W$_2$Mo$_3$S$_9$Se in Cm, #8, nanosheet, thickness of 2 layers / rVV10 (remark: doubtful) / conduction band minimum below the vacuum level: 4.2 eV
Ta$_2$NbWC$_4$ in P4mm, #99, (1 1 0) facet, 11.1 Å thick film / r²SCAN+SOC (remark: doubtful: it includes the strain energy of another functional's geometry) / surface formation energy: 1.5 J/m2
BaScP2O8 in P-3m1, neutral H interstitial, 36-atom cell, from the pure elements / hybrid DFT (HSE06) (remark: doubtful: it includes the strain energy of another functional's geometry) / formation energy: -3.6 eV
ZnCu$_3$S$_4$ in P$\bar{4}$3m, #215 / DFT (PBEsol) / calculated band gap: 0.0 eV
Mg6SeSTe4 in No. 8 / rMS-RPBEl / direction-averaged hole mass m$_h$ (harmonic mean): 0.768 m0 / mixing enthalpy with respect to Imm2 Mg$_3$STe$_2$ and Imm2 Mg$_3$SeTe$_2$: 0.469 meV/atom
MgY$_2$Ni$_9$ in C2/m, #12, La on the Y site, 1 out of 6 / MACE-MPA-0 (machine-learned potential) / substitution energy E$_{sub}$: 0.4 eV
IrNiO4, (010) film, about 12 Å thick ({110} on the underlying tetragonal axes), with S for the outermost O / vdW-DF-C09 / total magnetic moment per atom: 0.1 μB per atom
TaNb$_2$WS$_2$O$_6$ in Cm, #8 / optPBE-vdW (remark: doubtful: it includes the strain energy of another functional's geometry) / ΔH$_f$: -2.0 eV per atom
ordered ZnSe$_{0.5}$Te$_{0.5}$ in I$\bar{4}$2d, #122, (1 1 0) facet, 14.5 Å thick film / hybrid DFT (HSE06) / mean distance to the closest neighbouring atom: 2.492 Å / extent of the slab's atomic coordinates along the surface normal: 13.05 Å / minimum interatomic distance: 2.390 Å
YNiB4 in I4/mmm / DFT (LDA) / electronic DOS in a window of about ±0.4 eV centered on the Fermi energy: 0.261 states/eV per atom
Au$_3$Ag$_3$In$_2$ in P3m1, #156 / DFT (r2SCAN) / unit cell dimension a: 2.984 Å / cell length c: 20.18 Å
LaRuFeSi$_2$ in I$\bar{4}$m2, #119, (1 0 0) facet, 8.2 Å thick film / PBEsol+DMFT / largest screened d-shell local moment in the paramagnetic phase: 1.948 μB / largest instantaneous d-shell magnetic moment: 2.340 μB
Zr6AuAg in I4/mmm / r²SCAN+D3(BJ) / electronic DOS in a window of about ±0.2 eV centered on the Fermi energy: 0.745 states/eV per atom
ordered NbW$_{2.5}$Mo$_{2.5}$ in C2/m, #12, neutral W vacancy (next to 6 Mo and 2 W), periodic cell with 36 atoms / MS-PBEl / electronic DOS in a window of about ±0.4 eV centered on the Fermi energy: 0.564 states/eV per atom
Mg$_3$Y$_3$PdAuCu in P3, #143, neutral Y self-interstitial, periodic cell with 27 atoms / AM05 (remark: doubtful: a label or description may not fit the structure that was computed) / electronic DOS in a window of about ±0.4 eV centered on the Fermi energy: 0.700 states/eV per atom
Ba$_3$In$_5$ in P6$_3$/mmc, #194, Ga on the In site (3-fold site), 1 out of 20 / r²SCAN+SOC (remark: doubtful: it includes the strain energy of another functional's geometry) / substitution energy E$_{sub}$: 0.2 eV